First-principles data

DFT (r2SCAN) predicts that the C_O–Sn_Hf pair in baddeleyite-type hafnium oxide (on the O site with 3 Hf neighbours at a mean 2.08 Å, net spin 0 μB at charge +2 and 1 μB at charge +1, in a metastable form at charge +1) (remark: it has rearranged away from the named sites; one charge is never the lowest (negative U); such energies were too low in their lab check) has a vertical electron photoionization energy of the defect in charge state +1 of 1.84 eV. DFT (r2SCAN) predicts that Re on Al's site in α-Al2O3 (R-3c) (net spin 1 μB at charge -1 and 0 μB at charge -2) (remark: such energies were too low in their lab check) has a vertical electron photoionization energy of the defect in charge state -2 of 2.01 eV and a photon energy of vertical emission on hole capture at charge -2, if radiative of 5.14 eV.